Simulation summary

Pt2Ba3Sb4 in C2/m, antimony-121 Mössbauer spectra by r²SCAN+rVV10 => mean isomer shift against InSb 0.15 mm/s
Rh7Ca4P6 in Im-3m by r2SCAN => absorption of a small sphere in water (400 to 700 nm) 16 μm²/μm³, absorption of a small sphere in water (700 to 1350 nm) 4.8 μm²/μm³
Ni2PaAcSi2 in P-3m1 by r2SCAN => plasma frequency 1.71 eV, rms Fermi velocity 2.86 ×10⁵ m/s, resistivity times mean free path 51.7 ×10⁻¹⁶ Ω m², lowest plasma frequency 1.70 eV, highest plasma frequency 1.72 eV, resistivity times mean free path along best axis 50.3 ×10⁻¹⁶ Ω m²
Tl2SnF6 in P-3m1 by r2SCAN => mean Bader charge (Tl) 0.92 e, mean Bader charge (Sn) 2.81 e, mean Bader charge (F) -0.77 e
NO2SbF6 in Cmmm by HSE06 => calculated least direct gap 6.16 eV, calculated band gap with spin-orbit coupling 6.08 eV, calculated least direct gap with spin-orbit coupling 6.16 eV
IrGe2 in Pnnm by r2SCAN => interband ε2 (0.5 eV) 38, interband ε2 (0.75 eV) 20, interband ε2 (1 eV) 14, interband ε2 (1.25 eV) 9.4, interband ε2 (1.5 eV) 9.5, interband ε2 (2 eV) 9.3
Hg3TeSe2 in Cc by r²SCAN+rVV10 => mean Bader charge (Hg) 0.34 e, mean Bader charge (Te) -0.15 e, mean Bader charge (Se) -0.43 e
AlV4Se8 in F-43m by r2SCAN => elastic constant (C11) 113 GPa, elastic constant (C12) 45.4 GPa, elastic constant (C44) 46.9 GPa
Sn4Ir in Ccce by r2SCAN => resistivity times mean free path along worst axis 24.2 ×10⁻¹⁶ Ω m²
Al3ZnAg3 in R3m by r2SCAN => interband ε2 (3 eV) 11, interband ε2 (5 eV) 2.7
NiCoHfMg in F-43m by r2SCAN => absorption of a small sphere in water (400 to 700 nm) 17 μm²/μm³, absorption of a small sphere in water (700 to 1350 nm) 6.2 μm²/μm³
Rh2Ra3H12 in P-3m1 by r2SCAN => electron density of states mass 2.6 m_e, effective density of conduction states at 300 K 1.1e+20 per cm³, distance to the next conduction band 0.84 eV, hole mass 8.6 m_e, hole density of states mass 14 m_e, effective density of valence states at 300 K 1.3e+21 per cm³